Crystal & Space group & System & Theory & Calculated widest DOS gap near the Fermi level E_F [eV] & Calculated E_gap (HOMO-LUMO) [eV] \\
\hline
Al7GeC4O4 & C2/m & far pair & HSE06 & 1.771 & 1.771 \\
Cs2SrF4 & I4/mmm & - & HSE06 & 7.604 & 7.604 \\
Cs2MgFeC6N6 & Fm-3m & - & HSE06 & 5.835 & 5.835 \\
Bi2Si3O9 & P6_3/m & Ir incorporated on the Bi sublattice, 1 in 4 & r2SCAN+rVV10 & 2.102 & 2.102 \\